Simulation summary

Calculations on a sheet of beta-GaS in P63/mmc (1 layer) with PBE+D3(BJ) yield a cleavage energy of 0.3 J/m².

With PBE+D3(BJ), we obtain for a two-dimensional (2D) nanosheet of trigonal VSe₂ in P3̄m1 (1 layer) a cleavage energy of 0.6 J/m².

With rev-vdW-DF2, we obtain for a two-dimensional (2D) nanosheet of monoclinic FeCoP₂S₆ in C2 (1 layer) a cleavage energy of 0.3 J/m².

Calculations on a sheet of TiPBr in Pmmn (2 layers) with PBE+D3(BJ) yield a cleavage energy of 0.4 J/m².

With rev-vdW-DF2, we obtain for a two-dimensional (2D) nanosheet of monoclinic ordered W₀.₅Mo₀.₅O₃ in Pm (2 layers) a cleavage energy of 0.3 J/m².

Calculations on a sheet of CrOCl in Pmmn (1 layer) with rev-vdW-DF2 yield a cleavage energy of 0.2 J/m².

With PBE+D3(BJ), we obtain for a two-dimensional (2D) nanosheet of monoclinic ordered InSe₀.₅S₀.₅ in Cm (1 layer) a cleavage energy of 0.3 J/m².

With PBE+D3(BJ), we obtain for a sheet of InGaSe2 in P63mc (2 layers) a cleavage energy of 0.3 J/m².

Calculations on a two-dimensional (2D) nanosheet of rhombohedral SnZnSe₂ in R3m (2 layers) with MACE-MPA-0+D3(BJ) (machine-learned potential) yield a cleavage energy of 0.4 J/m².

Calculations on a two-dimensional (2D) nanosheet of 4H-GaSe (1 layer) with r²SCAN+D3(BJ) yield a cleavage energy of 0.3 J/m².

With PBE+D3(BJ), we obtain for a two-dimensional (2D) nanosheet of monoclinic Bi₂Sb₂Se₃Te₃ in Pm (1 layer) a cleavage energy of 0.4 J/m².

Calculations on a two-dimensional (2D) nanosheet of tetragonal LaOBiS₂ (2 layers) with PBE+D3(BJ) yield a cleavage energy of 0.7 J/m².

With PBE+D3(BJ), we obtain for a two-dimensional (2D) nanosheet of 3R-ZrCl₂ (5 layers) a cleavage energy of 0.3 J/m².

Calculations on a sheet of CuSnO2 in P4mm (1 layer) with PBE+D3(BJ) yield a cleavage energy of 0.4 J/m².

With PBE+D3(BJ), we obtain for a two-dimensional (2D) nanosheet of 2H-SnS₂ in P3̄m1 (2 layers) a cleavage energy of 0.3 J/m².

Calculations on a two-dimensional (2D) nanosheet of monoclinic HfSnS₂Se₂ in P2/m (3 layers) with PBE+D3(BJ) yield a cleavage energy of 0.4 J/m².